Formula & Symmetry & System & Method & Cleavage energy [J/m2] \\
\hline
2H-WS2 & P63/mmc & sheet, 3 layers & LDA & 0.20 \\